First-principles data

Task: estimate the r2SCAN result for intermetallic Ti3TaNb4Ru8 (P4mm, #99) (+1% biaxial strain in (100), no Poisson relaxation).
Answer: mean distance to the nearest neighbour 2.687 Å, shortest distance from Nb to its first shell of neighbours 2.705 Å and longest distance from Nb to its first shell of neighbours 3.438 Å

Q: What does PBEsol give for Al6P2As3Sb (Cm, #8) (constrained to the Ga6P2As3Sb lattice)?
A: The mean distance to the nearest neighbour is 2.412 Å and the mean distance from the Al site to its 4 nearest neighbours is 2.453 Å.

Q: What does r2SCAN give for In2AlAs2Sb (Imm2, #44) (+2.4% strain along [001], no Poisson relaxation)?
A: The mean distance to the nearest neighbour is 2.627 Å, the shortest distance from Al to its first shell of neighbours is 2.541 Å and the longest distance from Al to its first shell of neighbours is 2.676 Å.

Task: estimate the r2SCAN result for W3C (Pnma) (on the lattice of Cr3C).
Answer: mean distance to the nearest neighbour 2.027 Å and mean distance from the W site to its 2 nearest neighbours 2.038 Å

Task: estimate the PBE result for LuNaSSe (I41md, #109) (+1.5% strain along [110], no Poisson relaxation).
Answer: mean distance to the nearest neighbour 2.736 Å, shortest distance from S to its first shell of neighbours 2.655 Å and longest distance from S to its first shell of neighbours 3.008 Å

Q: What does r2SCAN give for HgZnSTe (P3m1) (+1.5% biaxial strain in the (0001) plane, other dimensions held)?
A: The mean distance to the nearest neighbour is 2.552 Å, the shortest distance from Hg to its first shell of neighbours is 2.572 Å and the longest distance from Hg to its first shell of neighbours is 2.842 Å.

Task: estimate the PBE result for a free-standing 2D crystal of vanadium(IV) sulfide (VS2).
Answer: mean distance to the nearest neighbour 2.359 Å, height between the outermost atoms 2.946 Å, lattice constant a 3.191 Å and mean distance from the V site to its 6 nearest neighbours 2.359 Å

Q: What does PBEsol give for a free-standing 2D crystal of HfSO4?
A: The mean distance to the nearest neighbour is 1.569 Å, the height between the outermost atoms is 7.211 Å, the lattice constant a is 5.213 Å, the lattice constant b is 5.751 Å and the mean distance from the Hf site to its 3 nearest neighbours is 2.047 Å.

Task: estimate the PBEsol result for intermetallic TaCo3 (Pm-3m, #221) (constrained to the FeCo3 lattice).
Answer: mean distance to the nearest neighbour 2.466 Å and mean distance from the Ta site to its 12 nearest neighbours 2.466 Å

Task: estimate the r2SCAN result for Ga6AsSb5 (Cm, #8) (constrained to the In6AsSb5 lattice).
Answer: mean distance to the nearest neighbour 2.765 Å and mean distance from the Ga site to its 4 nearest neighbours 2.809 Å

Q: What does PBEsol give for Pb2HgZnS4 (Cm) (on the lattice of Cd2HgZnS4)?
A: The mean distance to the nearest neighbour is 2.473 Å and the mean distance from the Pb site to its first shell of neighbours is 2.824 Å.

Task: estimate the PBEsol result for intermetallic CuAl3 (I4/mmm, #139) (constrained to the AgAl3 lattice).
Answer: mean distance to the nearest neighbour 2.854 Å and mean distance from the Cu site to its 12 nearest neighbours 2.854 Å

Task: estimate the r2SCAN result for YSc2InN4 (I4/mmm) (+2.25% shear strain between [110] and [001]).
Answer: mean distance to the nearest neighbour 2.315 Å, shortest distance from In to its first shell of neighbours 2.307 Å and longest distance from In to its first shell of neighbours 2.337 Å

Task: estimate the PBE result for CuAu-I-type GaAs0.5Sb0.5 (constrained to the Ga2PSb lattice).
Answer: mean distance to the nearest neighbour 2.510 Å and mean distance from the As site to its 4 nearest neighbours 2.480 Å

Task: estimate the PBEsol result for HfWTi2Si4 (Pm) (+1.6% uniaxial strain along [100], other dimensions held).
Answer: mean distance to the nearest neighbour 2.502 Å, shortest distance from Si to its first shell of neighbours 2.412 Å and longest distance from Si to its first shell of neighbours 2.836 Å

Q: What does PBEsol give for Li3Bi (P63/mmc) (+2.4% uniaxial strain along [11-20], other dimensions held)?
A: The mean distance to the nearest neighbour is 2.747 Å, the shortest distance from Li to its first shell of neighbours is 2.743 Å and the longest distance from Li to its first shell of neighbours is 3.149 Å.

Q: What does r2SCAN give for LaPd2Ga3 (P6/mmm) (+2.4% biaxial strain in the (10-10) plane, other dimensions held)?
A: The mean distance to the nearest neighbour is 2.782 Å, the shortest distance from Pd to its first shell of neighbours is 2.704 Å and the longest distance from Pd to its first shell of neighbours is 2.722 Å.

Q: What does PBEsol give for Sr2TiNbO6 (strontium titanium niobium oxide) (P4/mmm, #123) (+1.6% biaxial strain in (110), no Poisson relaxation)?
A: The mean distance to the nearest neighbour is 2.158 Å, the shortest distance from Sr to its first shell of neighbours is 2.818 Å and the longest distance from Sr to its first shell of neighbours is 2.846 Å.

Task: estimate the PBE result for ordered Hf0.375Zr0.375Ti0.25O2 (C2, #5) (+1% biaxial strain in (010), no Poisson relaxation).
Answer: mean distance to the nearest neighbour 1.988 Å, shortest distance from Ti to its first shell of neighbours 1.846 Å and longest distance from Ti to its first shell of neighbours 1.921 Å

Q: What does PBEsol give for HfW3C2 (P63/mmc) (+2% biaxial strain in the (0001) plane, other dimensions held)?
A: The mean distance to the nearest neighbour is 2.297 Å, the shortest distance from Hf to its first shell of neighbours is 3.077 Å and the longest distance from Hf to its first shell of neighbours is 3.099 Å.

Task: estimate the PBEsol result for PbGe3 (lead germanide) (P3m1, #156) (constrained to the SnGe3 lattice).
Answer: mean distance to the nearest neighbour 2.507 Å and mean distance from the Pb site to its 4 nearest neighbours 2.635 Å

Q: What does PBEsol give for WGe (tungsten germanide) (P213, #198) (constrained to the RuGe lattice)?
A: The mean distance to the nearest neighbour is 2.442 Å and the mean distance from the W site to its 13 nearest neighbours is 2.764 Å.

Task: estimate the PBE result for indium monobismuthide (InBi) (P4/nmm, #129) (+1.5% biaxial strain in (001), no Poisson relaxation).
Answer: mean distance to the nearest neighbour 3.185 Å, shortest distance from In to its first shell of neighbours 3.185 Å and longest distance from In to its first shell of neighbours 3.974 Å

Task: estimate the PBE result for Na2CaOF2 (P4/mmm, #123) (+1% strain along [001], no Poisson relaxation).
Answer: mean distance to the nearest neighbour 2.320 Å, shortest distance from Ca to its first shell of neighbours 2.320 Å and longest distance from Ca to its first shell of neighbours 2.355 Å

Q: What does r2SCAN give for SrCaSi (strontium calcium silicide) (Pnma, #62) (+2% biaxial strain in (001), no Poisson relaxation)?
A: The mean distance to the nearest neighbour is 3.142 Å, the shortest distance from Sr to its first shell of neighbours is 3.275 Å and the longest distance from Sr to its first shell of neighbours is 3.877 Å.

Task: estimate the PBE result for Zn2TiMnO6 (zinc titanium manganese oxide) (P4/mmm, #123) (constrained to the Cd2TiMnO6 lattice).
Answer: mean distance to the nearest neighbour 2.021 Å and mean distance from the Zn site to its 12 nearest neighbours 2.713 Å

Q: What does PBEsol give for a free-standing 2D crystal of moly disulfide (MoS2) (biaxially strained in plane by +1%)?
A: The mean distance to the nearest neighbour is 2.401 Å, the height between the outermost atoms is 3.436 Å, the shortest distance from S to its first shell of neighbours is 2.373 Å and the longest distance from S to its first shell of neighbours is 2.500 Å.

Q: What does PBE give for β-trilithium antimonide (constrained to the Li3Bi lattice)?
A: The mean distance to the nearest neighbour is 2.908 Å and the mean distance from the Sb site to its 8 nearest neighbours is 2.908 Å.

Task: estimate the PBE result for TlGaBi2 (P4/mmm) (on the lattice of TlInBi2).
Answer: mean distance to the nearest neighbour 3.467 Å and mean distance from the Ga site to its 12 nearest neighbours 3.538 Å

Task: estimate the PBEsol result for Ti5Nb (Pmm2) (-3% biaxial strain in the (001) plane, other dimensions held).
Answer: mean distance to the nearest neighbour 2.609 Å, shortest distance from Ti to its first shell of neighbours 2.551 Å and longest distance from Ti to its first shell of neighbours 3.006 Å

Q: What does PBE give for Pb2ZrTiO6 (Pmm2) (+3.38% shear strain between [100] and [001])?
A: The mean distance to the nearest neighbour is 2.024 Å, the shortest distance from O to its first shell of neighbours is 1.763 Å and the longest distance from O to its first shell of neighbours is 2.182 Å.

Q: What does PBEsol give for a free-standing 2D crystal of HfTaSSe3 (biaxially strained in plane by -1.6%)?
A: The mean distance to the nearest neighbour is 2.526 Å, the height between the outermost atoms is 3.310 Å, the shortest distance from S to its first shell of neighbours is 2.451 Å and the longest distance from S to its first shell of neighbours is 2.494 Å.